Relaxed structures from a DFT study of the C vacancy at the C core of the basal 90° Shockley partial in SiC (P63mc)

They can include metastable forms and reference structures, such as a clean host or a free molecule. Learned potentials proposed many of the starting structures, and made any amorphous part.

The defect in the dipole's cell (C447Si448, charge +1, net moment 1 μB), relaxed in r2SCAN:
895
Lattice="19.5304 -20.1947 -1.4829 17.7455 20.1947 1.5496 0 0 12.3107" pbc="T T T"
C 19.085 -17.972 -0.003
Si 20.882 -17.343 0.01
C 20.969 -15.45 0.021
C 15.68 -15.427 -0.002
Si 17.456 -14.803 0.009
Si 22.761 -14.821 0.033
C 17.494 -12.912 0.023
C 22.807 -12.918 0.043
Si 15.733 -12.279 0.019
Si 21.036 -12.287 0.036
C 10.428 -10.403 0.022
C 15.736 -10.403 0.029
C 21.052 -10.393 0.043
Si 13.965 -9.781 0.027
Si 19.274 -9.765 0.039
C 8.655 -7.925 0.014
C 13.949 -7.905 0.035
C 19.259 -7.87 0.047
Si 10.423 -7.323 0.028
Si 15.707 -7.268 0.042
C 10.417 -5.462 0.043
C 31.814 -5.322 0.034
Si 6.955 -4.814 -0.007
Si 28.182 -4.588 0.036
C 7.035 -2.942 -0.034
C 33.731 -2.816 0.011
C 28.171 -2.61 0.001
Si 5.332 -2.242 -0.036
Si 31.963 -2.159 -0.01
Si 26.382 -12.313 0.062
C 26.398 -10.396 0.06
Si 24.618 -9.749 0.055
C 24.619 -7.832 0.062
C 29.974 -7.831 0.054
Si 21.029 -7.235 0.055
Si 26.402 -7.184 0.065
C 15.66 -5.387 0.053
C 20.98 -5.342 0.067
C 26.388 -5.26 0.075
Si 12.155 -4.811 0.06
Si 17.405 -4.735 0.059
Si 22.746 -4.696 0.08
C 12.096 -2.932 0.089
C 17.287 -2.843 0.07
C 22.633 -2.799 0.104
Si 15.483 -2.232 0.061
Si 20.804 -2.19 0.086
Si 26.236 -2.086 0.122
C 15.205 -0.352 0.057
C 20.581 -0.305 0.096
Si 13.321 0.242 0.051
Si 18.762 0.318 0.064
Si 10.342 -2.359 0.165
Si 24.048 0.379 0.172
C 25.862 -0.22 0.289
C 9.8 -0.55 0.547
C 8.27 -0.54 1.246
C 29.596 -0.199 1.308
Si 31.405 0.391 1.441
Si 18.232 -17.334 1.534
C 18.317 -15.444 1.548
Si 14.827 -14.776 1.539
C 7.793 -5.467 1.546
C 4.447 -2.866 1.511
C 30.994 -2.763 1.54
Si 7.895 -2.372 1.512
Si 2.715 -2.211 1.503
Si 34.665 -2.192 1.547
Si 29.204 -2.066 1.505
C 2.902 -0.314 1.484
C 34.862 -0.296 1.514
Si 4.718 0.303 1.477
Si 36.668 0.332 1.539
C 4.906 2.195 1.504
C 31.575 2.275 1.51
Si 6.743 2.789 1.524
Si 33.353 2.883 1.529
Si 28.16 3.029 1.528
C 6.799 4.691 1.539
C 28.172 4.873 1.543
Si 29.942 5.456 1.544
C 12.204 9.767 1.549
Si 10.429 10.43 1.546
Si 15.774 10.398 1.549
C 15.802 12.303 1.536
C 21.11 12.294 1.547
Si 17.588 12.928 1.538
Si 12.244 12.965 1.532
C 17.649 14.823 1.525
C 22.927 14.785 1.54
Si 14.101 15.478 1.515
Si 19.441 15.454 1.529
C 19.554 17.352 1.515
Si 17.807 17.993 1.504
C 23.64 -15.464 1.571
Si 20.099 -14.812 1.559
C 14.851 -12.897 1.554
C 20.145 -12.914 1.571
C 25.479 -12.938 1.596
Si 13.087 -12.269 1.552
Si 18.379 -12.286 1.565
Si 23.705 -12.292 1.585
C 13.085 -10.406 1.561
C 18.39 -10.4 1.574
C 23.724 -10.388 1.59
Si 11.313 -9.792 1.561
Si 16.617 -9.773 1.569
Si 21.942 -9.756 1.585
Si 27.291 -9.751 1.6
C 11.305 -7.927 1.567
C 16.6 -7.887 1.577
C 21.934 -7.853 1.593
C 27.298 -7.821 1.602
Si 7.775 -7.325 1.552
Si 13.065 -7.302 1.575
Si 18.362 -7.251 1.585
Si 23.711 -7.213 1.602
Si 29.082 -7.18 1.591
C 13.038 -5.433 1.587
C 18.313 -5.364 1.593
C 23.674 -5.312 1.615
C 29.095 -5.242 1.578
Si 9.559 -4.892 1.604
Si 14.772 -4.764 1.593
Si 20.068 -4.719 1.606
Si 25.451 -4.651 1.623
Si 30.926 -4.669 1.57
C 14.675 -2.873 1.607
C 19.953 -2.825 1.62
Si 12.892 -2.27 1.625
Si 18.145 -2.209 1.602
Si 23.497 -2.161 1.648
C 17.934 -0.324 1.598
Si 16.115 0.297 1.575
Si 21.42 0.341 1.643
C 15.928 2.19 1.584
C 21.245 2.231 1.616
C 26.427 2.393 1.632
Si 12.291 2.759 1.604
Si 17.69 2.831 1.594
Si 22.979 2.885 1.627
C 12.226 4.662 1.581
C 17.606 4.72 1.586
C 22.916 4.768 1.6
Si 8.612 5.283 1.578
Si 14.01 5.318 1.578
Si 19.37 5.365 1.59
Si 24.657 5.443 1.591
C 8.628 7.216 1.561
C 13.986 7.227 1.567
C 19.336 7.258 1.576
C 24.642 7.313 1.577
C 29.948 7.322 1.561
Si 12.198 7.851 1.56
Si 17.552 7.874 1.569
Si 22.867 7.908 1.577
Si 28.177 7.934 1.563
C 17.55 9.767 1.556
C 22.861 9.781 1.565
Si 21.091 10.406 1.56
Si 26.4 10.403 1.569
Si 22.883 12.908 1.552
C 9.574 -3.063 1.673
C 25.361 -2.746 1.656
C 12.576 -0.39 1.666
C 23.232 -0.279 1.694
C 10.495 2.094 1.656
Si 10.719 0.206 1.912
Si 26.611 0.552 1.865
Si 28.836 0.556 2.817
Si 7.515 0.219 2.891
Si 5.351 -2.24 3.043
C 5.631 -0.347 2.974
C 32.218 -0.268 2.993
Si 2.056 0.324 3.022
Si 34.025 0.348 3.045
C 7.677 2.117 3.041
C 2.219 2.216 3.031
C 29 2.396 3.047
Si 4.031 2.835 3.038
C 16.892 17.36 3.045
C 19.086 -17.971 3.073
Si 20.884 -17.343 3.084
C 15.68 -15.427 3.076
C 20.97 -15.45 3.097
Si 17.455 -14.804 3.087
Si 22.762 -14.822 3.108
C 17.495 -12.913 3.101
C 22.807 -12.918 3.12
Si 15.734 -12.281 3.096
Si 21.036 -12.287 3.113
Si 26.382 -12.312 3.137
C 10.429 -10.405 3.099
C 15.739 -10.407 3.105
C 21.052 -10.393 3.121
C 26.398 -10.395 3.136
Si 13.968 -9.789 3.101
Si 19.274 -9.765 3.116
Si 24.618 -9.749 3.132
C 8.654 -7.931 3.095
C 13.956 -7.919 3.105
C 19.259 -7.87 3.123
C 24.618 -7.831 3.139
C 29.974 -7.831 3.132
Si 10.429 -7.343 3.115
Si 15.711 -7.275 3.115
Si 21.029 -7.235 3.132
Si 26.401 -7.183 3.143
C 10.429 -5.494 3.137
C 15.673 -5.395 3.122
C 20.981 -5.343 3.144
C 31.814 -5.322 3.112
Si 6.955 -4.826 3.082
Si 12.166 -4.833 3.132
Si 17.416 -4.74 3.133
Si 28.182 -4.587 3.114
C 7.04 -2.953 3.07
C 17.318 -2.848 3.141
C 33.73 -2.816 3.089
C 28.17 -2.609 3.079
Si 15.532 -2.233 3.129
Si 31.963 -2.159 3.068
C 15.329 -0.347 3.122
Si 13.525 0.269 3.114
Si 18.782 0.319 3.145
C 13.256 2.162 3.135
C 18.601 2.211 3.139
C 34.191 2.236 3.068
Si 15.022 2.812 3.13
Si 30.761 2.949 3.054
C 9.52 4.623 3.13
C 14.933 4.703 3.12
C 20.27 4.739 3.134
C 25.541 4.839 3.131
C 30.804 4.817 3.079
Si 5.914 5.343 3.072
Si 11.314 5.288 3.118
Si 16.704 5.349 3.123
Si 22.023 5.39 3.135
Si 27.295 5.477 3.091
C 11.305 7.212 3.103
C 16.668 7.247 3.111
C 21.995 7.276 3.119
C 27.292 7.336 3.1
Si 9.526 7.86 3.097
Si 14.88 7.864 3.104
Si 20.216 7.888 3.114
Si 25.518 7.928 3.112
C 9.535 9.784 3.086
C 14.881 9.764 3.091
C 20.209 9.772 3.101
C 25.514 9.79 3.109
Si 13.103 10.406 3.086
Si 18.438 10.402 3.094
Si 23.741 10.403 3.105
C 13.127 12.321 3.073
C 18.463 12.299 3.08
C 23.748 12.277 3.095
Si 14.922 12.936 3.073
Si 20.241 12.924 3.083
C 14.978 14.835 3.058
C 20.299 14.813 3.072
Si 22.083 15.433 3.077
Si 16.782 15.461 3.061
C 26.387 -5.259 3.153
Si 22.747 -4.697 3.157
C 12.121 -2.953 3.156
C 22.636 -2.8 3.181
Si 10.366 -2.393 3.238
Si 20.809 -2.191 3.163
Si 26.234 -2.086 3.2
C 20.592 -0.306 3.175
Si 24.044 0.378 3.25
C 23.863 2.265 3.174
Si 9.549 2.688 3.167
Si 20.35 2.853 3.151
Si 25.562 2.981 3.167
C 25.857 -0.22 3.367
C 9.981 -0.558 3.634
C 8.391 -0.519 4.34
C 29.596 -0.199 4.386
Si 4.771 0.302 4.531
Si 31.404 0.391 4.518
Si 18.233 -17.333 4.611
C 23.642 -15.466 4.643
C 18.318 -15.444 4.625
Si 14.827 -14.777 4.617
Si 20.1 -14.812 4.635
C 14.853 -12.898 4.632
C 20.146 -12.915 4.648
Si 13.089 -12.272 4.63
Si 18.38 -12.287 4.643
C 13.089 -10.409 4.64
Si 11.315 -9.802 4.641
Si 16.618 -9.776 4.647
Si 7.779 -7.321 4.633
Si 13.076 -7.326 4.644
C 7.805 -5.458 4.631
C 13.062 -5.47 4.646
Si 30.925 -4.669 4.647
C 4.452 -2.86 4.586
C 30.994 -2.763 4.617
Si 7.947 -2.351 4.593
Si 2.721 -2.208 4.577
Si 34.666 -2.191 4.624
Si 29.204 -2.066 4.582
C 12.793 -0.412 4.633
C 2.934 -0.313 4.55
C 34.863 -0.295 4.591
Si 36.67 0.332 4.613
C 4.922 2.192 4.567
C 31.574 2.275 4.587
Si 6.76 2.775 4.575
Si 33.352 2.883 4.606
Si 28.16 3.029 4.605
C 6.805 4.683 4.605
C 28.172 4.873 4.62
Si 8.614 5.288 4.647
Si 29.942 5.456 4.622
C 8.628 7.219 4.636
C 13.988 7.23 4.644
C 29.949 7.322 4.638
Si 12.199 7.853 4.64
Si 17.553 7.875 4.65
Si 28.177 7.932 4.64
C 12.205 9.769 4.628
C 17.55 9.768 4.636
C 22.86 9.779 4.646
Si 10.429 10.43 4.623
Si 15.775 10.399 4.63
Si 21.091 10.405 4.639
Si 26.399 10.398 4.648
C 15.802 12.303 4.615
C 21.108 12.293 4.626
Si 17.589 12.928 4.617
Si 22.881 12.904 4.631
Si 12.244 12.965 4.61
C 17.65 14.823 4.603
C 22.926 14.781 4.621
Si 14.101 15.478 4.594
Si 19.443 15.454 4.607
C 19.557 17.351 4.593
Si 17.81 17.993 4.582
C 17.991 19.89 4.563
C 25.479 -12.94 4.67
Si 23.705 -12.293 4.661
C 18.391 -10.401 4.652
C 23.724 -10.388 4.668
Si 21.942 -9.757 4.663
Si 27.291 -9.751 4.677
C 11.312 -7.943 4.65
C 16.6 -7.89 4.654
C 21.933 -7.853 4.672
C 27.298 -7.822 4.68
Si 18.363 -7.253 4.663
Si 23.71 -7.213 4.68
Si 29.082 -7.18 4.669
C 18.316 -5.367 4.672
C 23.673 -5.312 4.693
C 29.095 -5.242 4.656
Si 9.578 -4.891 4.69
Si 14.792 -4.784 4.663
Si 20.071 -4.721 4.684
Si 25.451 -4.651 4.701
C 14.73 -2.895 4.666
C 19.962 -2.827 4.699
C 25.36 -2.747 4.735
Si 12.967 -2.306 4.667
Si 18.16 -2.212 4.683
Si 23.495 -2.161 4.727
C 17.96 -0.327 4.686
Si 16.159 0.297 4.666
Si 21.419 0.34 4.727
C 10.544 2.073 4.746
C 15.938 2.189 4.675
C 21.245 2.23 4.697
C 26.426 2.393 4.709
Si 12.321 2.767 4.684
Si 17.698 2.832 4.68
Si 22.979 2.885 4.706
C 12.238 4.666 4.658
C 17.609 4.721 4.667
C 22.916 4.767 4.679
Si 14.017 5.323 4.656
Si 19.372 5.366 4.671
Si 24.657 5.442 4.669
C 19.337 7.259 4.656
C 24.642 7.312 4.655
Si 22.867 7.906 4.656
C 9.623 -3.05 4.769
C 23.23 -0.279 4.775
Si 11.033 0.187 4.942
Si 26.609 0.552 4.942
Si 28.835 0.556 5.894
Si 7.536 0.241 6.018
C 19.088 -17.972 6.149
C 7.057 -2.908 6.144
Si 5.356 -2.229 6.115
Si 31.963 -2.159 6.145
C 5.646 -0.341 6.053
C 32.217 -0.268 6.071
Si 2.065 0.324 6.087
Si 34.025 0.348 6.122
C 7.662 2.131 6.109
C 2.223 2.216 6.101
C 34.191 2.236 6.145
C 29 2.396 6.124
Si 4.036 2.832 6.105
Si 30.761 2.949 6.132
Si 5.914 5.34 6.14
C 14.978 14.835 6.136
C 20.301 14.815 6.15
Si 16.782 15.461 6.139
C 16.892 17.361 6.122
Si 20.886 -17.344 6.158
C 20.972 -15.451 6.173
C 15.68 -15.428 6.154
Si 17.456 -14.804 6.165
Si 22.764 -14.824 6.183
C 17.496 -12.913 6.179
C 22.808 -12.92 6.196
Si 15.735 -12.282 6.174
Si 21.037 -12.288 6.19
Si 26.38 -12.313 6.213
C 10.429 -10.407 6.179
C 15.74 -10.406 6.184
C 21.052 -10.393 6.199
C 26.397 -10.396 6.214
Si 13.968 -9.789 6.183
Si 19.274 -9.766 6.194
Si 24.618 -9.749 6.21
C 8.656 -7.932 6.174
C 13.955 -7.918 6.192
C 19.258 -7.87 6.203
C 24.618 -7.832 6.217
C 29.974 -7.832 6.209
Si 10.431 -7.352 6.193
Si 15.713 -7.281 6.195
Si 21.028 -7.235 6.212
Si 26.401 -7.184 6.221
C 10.443 -5.506 6.213
C 15.677 -5.405 6.202
C 20.98 -5.343 6.225
C 26.387 -5.26 6.231
C 31.813 -5.323 6.19
Si 12.2 -4.895 6.189
Si 6.966 -4.799 6.16
Si 17.42 -4.745 6.212
Si 22.746 -4.697 6.237
Si 28.182 -4.588 6.192
C 12.219 -3.07 6.183
C 17.327 -2.854 6.221
C 33.73 -2.816 6.166
C 28.17 -2.609 6.157
Si 15.546 -2.25 6.209
Si 20.806 -2.192 6.247
C 15.351 -0.362 6.208
Si 13.565 0.233 6.164
Si 18.775 0.316 6.241
C 13.241 2.123 6.223
C 18.6 2.208 6.226
Si 9.516 2.687 6.219
Si 15.011 2.799 6.218
Si 20.349 2.852 6.233
Si 25.563 2.981 6.245
C 9.511 4.623 6.196
C 14.924 4.691 6.2
C 20.27 4.738 6.214
C 25.541 4.839 6.21
C 30.804 4.817 6.157
Si 11.305 5.277 6.192
Si 16.698 5.342 6.204
Si 22.023 5.389 6.215
Si 27.295 5.477 6.169
C 11.302 7.206 6.179
C 16.664 7.242 6.189
C 21.994 7.275 6.198
C 27.293 7.335 6.178
Si 9.525 7.86 6.173
Si 14.876 7.857 6.185
Si 20.215 7.888 6.194
Si 25.518 7.927 6.191
C 9.535 9.784 6.163
C 14.879 9.76 6.172
C 20.21 9.773 6.181
C 25.514 9.788 6.188
Si 13.103 10.405 6.165
Si 18.438 10.402 6.174
Si 23.742 10.404 6.183
C 13.128 12.32 6.152
C 18.464 12.3 6.159
C 23.752 12.28 6.173
Si 14.922 12.936 6.151
Si 20.242 12.925 6.162
Si 22.085 15.439 6.154
C 22.634 -2.8 6.262
Si 10.539 -2.406 6.285
Si 26.234 -2.086 6.278
C 20.588 -0.307 6.263
Si 24.044 0.378 6.329
C 23.863 2.265 6.252
C 25.857 -0.22 6.445
C 11.065 -0.585 6.696
C 12.556 -0.55 7.502
C 29.595 -0.199 7.463
C 8.192 -0.406 7.64
C 2.921 -0.312 7.621
Si 4.748 0.304 7.61
Si 31.404 0.391 7.595
C 4.911 2.193 7.642
C 17.996 19.891 7.634
Si 18.235 -17.335 7.688
C 23.641 -15.466 7.723
C 18.319 -15.445 7.703
Si 14.827 -14.777 7.694
Si 20.102 -14.814 7.713
C 14.853 -12.898 7.71
C 20.147 -12.916 7.726
C 25.479 -12.939 7.749
Si 13.089 -12.271 7.709
Si 18.381 -12.288 7.721
Si 23.705 -12.293 7.739
C 13.089 -10.408 7.72
C 18.391 -10.401 7.73
C 23.723 -10.388 7.746
Si 11.315 -9.8 7.722
Si 16.617 -9.775 7.727
Si 21.942 -9.757 7.741
C 11.311 -7.939 7.733
C 16.599 -7.889 7.737
C 21.933 -7.853 7.75
Si 7.782 -7.31 7.708
Si 13.073 -7.32 7.738
Si 18.361 -7.253 7.744
Si 29.082 -7.181 7.747
C 13.057 -5.46 7.749
C 7.81 -5.442 7.704
C 29.095 -5.243 7.733
Si 9.578 -4.862 7.74
Si 14.795 -4.796 7.743
Si 30.925 -4.669 7.725
C 4.453 -2.854 7.659
C 14.736 -2.917 7.743
C 30.994 -2.762 7.695
Si 12.976 -2.372 7.703
Si 7.936 -2.292 7.68
Si 2.719 -2.207 7.651
Si 34.666 -2.191 7.7
Si 29.204 -2.066 7.66
C 34.864 -0.295 7.666
Si 36.672 0.332 7.686
C 31.575 2.275 7.665
Si 6.741 2.788 7.656
Si 33.353 2.882 7.684
Si 28.16 3.029 7.683
C 12.192 4.608 7.73
C 6.797 4.69 7.68
C 17.602 4.714 7.746
C 28.172 4.873 7.698
Si 8.605 5.292 7.719
Si 13.987 5.288 7.733
Si 19.367 5.362 7.749
Si 24.657 5.443 7.748
Si 29.943 5.456 7.7
C 8.625 7.22 7.711
C 13.975 7.208 7.721
C 19.334 7.256 7.734
C 24.642 7.312 7.733
C 29.95 7.322 7.717
Si 12.194 7.846 7.717
Si 17.549 7.87 7.728
Si 22.867 7.908 7.735
Si 28.178 7.931 7.719
C 12.203 9.765 7.705
C 17.549 9.764 7.715
C 22.862 9.781 7.724
Si 10.428 10.428 7.701
Si 15.774 10.396 7.708
Si 21.093 10.408 7.717
Si 26.399 10.398 7.727
C 15.802 12.302 7.693
C 21.113 12.298 7.704
Si 17.589 12.929 7.695
Si 22.887 12.913 7.708
Si 12.243 12.965 7.688
C 17.65 14.823 7.681
C 22.935 14.796 7.698
Si 14.101 15.478 7.671
Si 19.443 15.456 7.684
C 19.558 17.353 7.666
Si 17.811 17.994 7.657
Si 27.29 -9.752 7.755
C 27.298 -7.823 7.757
Si 23.71 -7.213 7.758
C 18.312 -5.366 7.756
C 23.673 -5.312 7.772
Si 20.067 -4.72 7.766
Si 25.451 -4.652 7.779
C 9.617 -3.002 7.761
C 19.952 -2.826 7.783
C 25.361 -2.747 7.814
Si 18.144 -2.213 7.773
Si 23.495 -2.161 7.807
C 17.927 -0.328 7.783
Si 16.103 0.285 7.77
Si 21.42 0.34 7.809
C 10.351 2.022 7.831
C 15.924 2.178 7.759
C 21.247 2.23 7.777
C 26.427 2.393 7.786
Si 12.223 2.671 7.753
Si 17.687 2.825 7.761
Si 22.98 2.885 7.785
C 22.917 4.767 7.757
C 23.231 -0.279 7.855
Si 9.988 0.079 7.97
Si 26.61 0.553 8.018
Si 28.837 0.556 8.972
C 32.218 -0.268 9.148
C 19.088 -17.973 9.228
Si 20.886 -17.345 9.239
C 15.68 -15.427 9.232
Si 17.457 -14.804 9.242
C 8.658 -7.923 9.248
Si 6.964 -4.789 9.235
C 7.051 -2.903 9.216
C 33.731 -2.815 9.243
C 28.171 -2.61 9.235
Si 5.338 -2.23 9.201
Si 31.963 -2.159 9.222
C 5.538 -0.335 9.174
Si 13.219 0.194 9.237
Si 2.053 0.323 9.164
Si 7.348 0.269 9.168
Si 34.027 0.348 9.199
C 2.22 2.214 9.18
C 7.59 2.155 9.216
C 34.192 2.236 9.222
C 29 2.396 9.202
Si 4.031 2.833 9.188
Si 30.762 2.949 9.21
C 30.804 4.817 9.235
Si 5.912 5.343 9.222
Si 27.295 5.477 9.248
C 9.534 9.781 9.241
C 14.877 9.755 9.247
Si 13.102 10.403 9.242
C 13.127 12.319 9.229
C 18.465 12.3 9.236
Si 14.922 12.936 9.228
Si 20.244 12.927 9.239
C 14.978 14.835 9.213
C 20.303 14.817 9.226
Si 22.086 15.444 9.23
Si 16.782 15.461 9.215
C 16.892 17.361 9.197
C 20.972 -15.452 9.252
Si 22.764 -14.824 9.264
C 17.495 -12.913 9.256
C 22.809 -12.919 9.275
Si 15.734 -12.28 9.252
Si 21.037 -12.288 9.268
Si 26.38 -12.312 9.294
C 10.428 -10.404 9.257
C 15.738 -10.405 9.263
C 21.052 -10.393 9.277
C 26.396 -10.396 9.292
Si 13.967 -9.786 9.264
Si 19.274 -9.766 9.272
Si 24.618 -9.749 9.287
C 13.953 -7.914 9.277
C 19.258 -7.87 9.282
C 24.618 -7.832 9.295
C 29.974 -7.833 9.287
Si 10.429 -7.327 9.266
Si 15.71 -7.276 9.28
Si 21.028 -7.235 9.29
Si 26.401 -7.184 9.298
C 10.43 -5.468 9.278
C 15.667 -5.398 9.292
C 20.979 -5.342 9.303
C 26.388 -5.26 9.309
C 31.813 -5.323 9.267
Si 12.168 -4.825 9.274
Si 17.407 -4.739 9.295
Si 22.745 -4.697 9.315
Si 28.182 -4.588 9.269
C 12.146 -2.944 9.265
C 17.291 -2.846 9.306
C 22.632 -2.8 9.34
Si 10.431 -2.276 9.266
Si 15.487 -2.244 9.297
Si 20.802 -2.191 9.326
C 15.158 -0.37 9.266
C 20.582 -0.306 9.341
Si 18.765 0.316 9.319
C 13.167 2.096 9.28
C 18.598 2.207 9.302
C 23.865 2.265 9.33
Si 9.439 2.721 9.309
Si 14.965 2.767 9.283
Si 20.348 2.851 9.31
Si 25.564 2.981 9.323
C 9.487 4.637 9.277
C 14.9 4.668 9.275
C 20.268 4.737 9.291
C 25.541 4.839 9.287
Si 11.29 5.265 9.268
Si 16.682 5.329 9.278
Si 22.022 5.389 9.292
C 11.299 7.197 9.255
C 16.656 7.233 9.266
C 21.993 7.276 9.276
C 27.292 7.335 9.257
Si 14.869 7.848 9.26
Si 9.522 7.856 9.251
Si 20.214 7.887 9.271
Si 25.518 7.928 9.269
C 20.21 9.773 9.257
C 25.515 9.79 9.267
Si 18.439 10.402 9.25
Si 23.744 10.409 9.261
C 23.755 12.287 9.25
Si 26.236 -2.087 9.356
Si 24.048 0.379 9.406
C 25.861 -0.22 9.522
C 29.596 -0.199 10.541
C 4.44 -2.862 10.739
Si 2.708 -2.21 10.732
Si 29.204 -2.066 10.738
C 8.2 -0.394 10.66
C 2.882 -0.313 10.712
C 34.864 -0.296 10.745
Si 4.684 0.307 10.708
Si 31.405 0.391 10.673
C 4.891 2.197 10.736
C 31.575 2.275 10.743
Si 14.101 15.478 10.748
C 19.556 17.353 10.742
Si 17.808 17.993 10.733
C 17.989 19.89 10.71
Si 18.234 -17.335 10.767
C 23.638 -15.463 10.806
C 18.318 -15.445 10.781
Si 14.827 -14.776 10.772
Si 20.101 -14.813 10.791
C 14.851 -12.896 10.788
C 20.146 -12.915 10.804
C 25.478 -12.937 10.831
Si 13.087 -12.269 10.786
Si 18.38 -12.287 10.798
Si 23.705 -12.292 10.819
C 13.085 -10.405 10.798
C 18.39 -10.4 10.808
C 23.723 -10.388 10.824
Si 11.313 -9.792 10.796
Si 16.617 -9.773 10.805
Si 21.942 -9.756 10.819
Si 27.29 -9.752 10.833
C 11.306 -7.927 10.804
C 16.599 -7.887 10.816
C 21.933 -7.853 10.827
C 27.298 -7.822 10.835
Si 7.787 -7.304 10.783
Si 13.063 -7.297 10.811
Si 18.361 -7.25 10.821
Si 23.711 -7.213 10.835
Si 29.082 -7.18 10.824
C 7.816 -5.433 10.774
C 13.031 -5.425 10.824
C 18.309 -5.363 10.833
C 23.674 -5.312 10.849
C 29.095 -5.243 10.811
Si 9.579 -4.822 10.806
Si 14.768 -4.766 10.827
Si 20.064 -4.718 10.842
Si 30.926 -4.669 10.802
C 9.626 -2.93 10.831
C 14.66 -2.88 10.837
C 30.994 -2.762 10.772
Si 7.919 -2.271 10.752
Si 12.866 -2.278 10.844
Si 18.129 -2.209 10.844
Si 34.666 -2.192 10.779
C 12.422 -0.447 10.843
C 17.889 -0.325 10.839
Si 16.036 0.283 10.818
Si 36.671 0.331 10.767
C 10.364 2.033 10.849
C 15.904 2.176 10.82
Si 12.218 2.684 10.825
Si 6.719 2.8 10.759
Si 17.675 2.821 10.829
Si 33.353 2.882 10.762
Si 28.161 3.029 10.761
C 12.192 4.615 10.809
C 6.79 4.698 10.772
C 17.597 4.711 10.82
C 22.917 4.768 10.834
C 28.172 4.873 10.776
Si 8.601 5.293 10.809
Si 13.986 5.29 10.811
Si 19.364 5.361 10.824
Si 24.657 5.443 10.825
Si 29.943 5.456 10.778
C 8.624 7.221 10.795
C 13.975 7.209 10.8
C 19.332 7.255 10.81
C 24.642 7.313 10.811
C 29.949 7.323 10.795
Si 12.193 7.844 10.793
Si 17.548 7.869 10.802
Si 22.867 7.909 10.811
Si 28.177 7.933 10.797
C 12.202 9.763 10.782
C 17.549 9.764 10.789
C 22.862 9.784 10.801
Si 10.428 10.428 10.779
Si 15.773 10.396 10.782
Si 21.093 10.409 10.794
Si 26.401 10.404 10.803
C 15.802 12.302 10.769
C 21.114 12.299 10.781
Si 17.588 12.929 10.771
Si 22.888 12.916 10.785
Si 12.243 12.965 10.765
C 17.649 14.823 10.757
C 22.935 14.798 10.774
Si 19.442 15.456 10.76
Si 25.451 -4.651 10.856
C 19.944 -2.824 10.858
C 25.362 -2.747 10.89
Si 23.497 -2.161 10.883
C 23.234 -0.278 10.93
Si 21.422 0.341 10.881
C 21.248 2.231 10.852
C 26.428 2.393 10.864
Si 22.981 2.886 10.861
Si 10.11 0.126 11.061
Si 26.611 0.553 11.096
Si 28.838 0.556 12.051
C 5.527 -0.344 12.234
C 32.218 -0.268 12.226
Si 7.337 0.244 12.182
Si 2.044 0.323 12.256
Si 34.026 0.348 12.278
C 7.61 2.131 12.299
C 2.215 2.215 12.265
C 34.192 2.236 12.3
C 29 2.396 12.28
Si 4.024 2.836 12.277
Si 30.762 2.949 12.288
C 30.804 4.817 12.312
Si 5.91 5.346 12.309
Si 11.3 5.272 12.348
Si 27.295 5.477 12.325
C 11.3 7.202 12.334
C 16.661 7.239 12.343
C 27.292 7.336 12.334
Si 9.524 7.858 12.331
Si 14.874 7.855 12.335
Si 20.214 7.887 12.346
Si 25.518 7.93 12.346
C 9.535 9.782 12.32
C 14.878 9.759 12.322
C 20.21 9.773 12.333
C 25.515 9.792 12.342
Si 13.102 10.404 12.318
Si 18.438 10.402 12.326
Si 23.745 10.41 12.337
C 13.127 12.32 12.306
C 18.463 12.299 12.312
C 23.758 12.29 12.327
Si 14.922 12.936 12.305
Si 20.241 12.926 12.316
C 14.978 14.836 12.291
C 20.299 14.815 12.303
Si 22.081 15.438 12.308
Si 16.782 15.461 12.293
C 16.893 17.361 12.276
C 13.195 2.138 12.361
C 18.596 2.209 12.369
C 23.865 2.266 12.407
Si 9.482 2.681 12.398
Si 14.983 2.789 12.357
Si 20.347 2.852 12.382
Si 25.564 2.981 12.4
C 9.502 4.616 12.358
C 14.913 4.685 12.352
C 20.268 4.738 12.366
C 25.541 4.839 12.365
Si 16.691 5.338 12.354
Si 22.022 5.39 12.367
C 21.993 7.276 12.351
C 17.983 19.889 13.796
